{"formula": "La5Ir2", "sg": "C2/c, no. 15", "xc": "r2SCAN meta-GGA", "ΔHf [eV atom⁻¹]": -0.61}
{"formula": "MgRuSn4", "sg": "I4/mcm", "xc": "r2SCAN meta-GGA", "ΔHf [eV atom⁻¹]": -0.18}